Simulation summary

## Ag2NiSn in Pm, no. 6
PBE results
mean distance from the Ni site to its 12 nearest neighbours: 2.901 Å